| compound | case | method | remark | result |
|---|---|---|---|---|
| RhAl (CsCl prototype), Σ5 (310)[001] symmetric tilt GB, Al on Rh site | one antisite atom per 0.84 nm² | PBEsol | not checked against measurements | segregation energy from a substitutional site in bulk RhAl (negative if bound) (most stable site) -2.00 eV |
| Cl on the Al site at the coincidence interface between RhAl(110) and O-terminated α-quartz SiO2(0001) | substituting for Al 0.8 Å from the interface plane, one solute atom per 1.25 nm², matched at 10:6 surface cells, rotated by 0°, SiO2 strained by 0.9% and -1.1% | r2SCAN | not checked against measurements; an idealized interface, with no sites tried inside the SiO2; the partner has distorted; a lower structure may exist; a lower, rearranged form isn't counted | segregation energy from a substitutional site in bulk RhAl (negative if bound) -1.84 eV |